First-principles data

Within DFT (r2SCAN), CsCl-type YbAg is found to have a shortest Yb–Ag bond length of 3.13 angstrom.